With r²SCAN, we obtain for CoIrGaAl (space group P4mm) a states at the Fermi level of 0.24 per eV per atom. Calculations on ScCo4P2 (space group P42/mnm) with r²SCAN yield a states at the Fermi level of 0.43 per eV per atom. With r²SCAN, we obtain for Hf2ZrPt9 (space group P4/mmm, No. 123) a states at the Fermi level of 0.053 per eV per atom. With r²SCAN, we obtain for BaCaAg2Zn2 (space group P-3m1, No. 164) a states at the Fermi level of 0.60 per eV per atom. With r²SCAN, we obtain for Sr2AuZn4Si3 (space group P-4m2) a states at the Fermi level of 0.27 per eV per atom. Calculations on SrNiN (space group Pnma) with r²SCAN yield a states at the Fermi level of 0.066 per eV per atom. With r²SCAN, we obtain for CaFeRhAs2 (space group I-4m2) a states at the Fermi level of 0.69 per eV per atom. With r²SCAN, we obtain for Ta6CrRu3 (space group P21/m, No. 11) a states at the Fermi level of 0.32 per eV per atom.